Simulation summary

CoCr2Se4 (space group C2/m), (110) surface, 10.2 Å film by HSE06 hybrid DFT → calculated E<sub>gap</sub> 0.00 eV
SrInN (space group No. 129) by PET-MAD-S 1.6 (machine-learned potential) (remark: without LO-TO splitting) → highest optical phonon frequency at Γ 617 1/cm